First-principles data

With r2SCAN, we obtain for orthorhombic CaLaMg4Pt2 [Amm2] an interband imaginary permittivity ε″ at 3 eV of 9.0 and an interband imaginary permittivity ε″ at 5 eV of 4.1.
With r2SCAN, we obtain for tetragonal BaCa4Cu2N4 [P4/ncc] an electron effective mass in the ab plane of 0.81 m_e and an electron effective mass along the c axis of 0.82 m_e.
With r²SCAN shifted to the HSE06 gap, we obtain for hexagonal Tb3WO6(BO3) [P6_3] (remark: 4f levels left out) a lowest photon energy with direct absorption coefficient α_dir ≥ 1 μm⁻¹ of 5.10 eV, a calculated absorption onset relative to the band gap of 0.22 eV, a lowest photon energy with direct absorption coefficient α_dir ≥ 10 μm⁻¹ of 5.44 eV, a direct absorption coefficient at 589 nm of 0.00 per μm and an ideal solar cell efficiency η (thickness L = 0.5 μm, direct absorption) of 0.0 %.
Calculations on orthorhombic Hf2Co3Cu4 [Fmmm] with r2SCAN yield an ωp of 3.42 eV, an rms band velocity at the Fermi level of 3.24 ×10⁵ m/s, a ρλ of 15.3 ×10⁻¹⁶ Ω m², a min. plasma freq. of 3.14 eV, a maximum plasma energy ħω_p of 3.72 eV and a resistivity–mean free path product along the best axis of 13.6 ×10⁻¹⁶ Ω m².
Calculations on monoclinic PdPt2Au8 [C2/m] with r2SCAN yield an interband imaginary permittivity ε″ at 3 eV of 10 and an interband imaginary permittivity ε″ at 5 eV of 5.1.
With r2SCAN, we obtain for cubic Yb6Mn23 [Fm-3m] a magnetisation μ0M of 0.70 T and a P(EF) of -51 %.
With r2SCAN, we obtain for rhombohedral ZrV6Sn4 [R-3m] a mean Zr Bader volume of 16.2 Å3, a mean V Bader volume of 12.9 Å3 and a mean Sn Bader volume of 24.4 Å3.
With r2SCAN, we obtain for ZrNiIn2 [Cmcm] an ωp of 2.69 eV, an rms band velocity at the Fermi level of 3.58 ×10⁵ m/s, a ρλ of 27.4 ×10⁻¹⁶ Ω m², a min. plasma freq. of 2.28 eV, a maximum plasma energy ħω_p of 3.10 eV and a resistivity–mean free path product along the best axis of 22.7 ×10⁻¹⁶ Ω m².
Calculations on hexagonal YN [P6_3/mmc] with r2SCAN yield a shear modulus of elasticity of 55.4 GPa, a Young's modulus of 146 GPa, a transverse contraction ratio of 0.32, a crystal density of 4.98 g/cm3, a bulk modulus under hydrostatic loading of 137 GPa and a universal elastic anisotropy index of 3.7. As measured, YN (Fm-3m) has a density of 5.89 g/cm³ (X-ray density).
Calculations on orthorhombic ScFe2SiC [Cmcm] with r2SCAN yield a d ln M/d ln V of 2.05 and a bulk modulus under hydrostatic loading of 154 GPa.
With r²SCAN+rVV10, we obtain for tetragonal CaYBi [I4/mmm] a Ca–Bi nearest-neighbor distance of 3.24 Å and an Y–Bi nearest-neighbor distance of 3.30 Å.
Calculations on orthorhombic UPu2N4 [Pbam] with HSE06 yield a calculated smallest direct band-gap energy Eg,dir of 1.17 eV.
With r2SCAN, we obtain for Pt6Zn5Ga [Immm] an electron occupation of the 5d subshell per platinum atom of 9.2, an EF-referenced center of mass of the occupied Pt 5d partial DOS of -3.62 eV, an electron occupation of the 3d subshell per zinc atom of 10, an EF-referenced center of mass of the occupied Zn 3d partial DOS of -7.58 eV, an electron occupation of the 4s subshell per gallium atom of 1.3 and an EF-referenced center of mass of the occupied Ga 4s partial DOS of -7.84 eV.
Calculations on rhombohedral AcCoH6 [R-3m] with r2SCAN yield an electron occupation of the 1s subshell per hydrogen atom of 1.1 and a centroid of the occupied H 1s PDOS (E_VBM = 0) of -2.72 eV.
Calculations on orthorhombic SrNbH5 [Pnnm] with r²SCAN shifted to the HSE06 gap yield a refractive index along the a axis at 589 nm of 2.23, a refractive index at 589 nm for light polarized along b of 2.74 and a refractive index nc at 589 nm of 2.40.
With r2SCAN, we obtain for rhombohedral La2Au6Ga3 [R-3c] a L* (CIELAB colour) of 80, a colour parameter a* of 0.00, a CIELAB b* of 5 and a chroma in the CIE L*a*b* colour space of 5.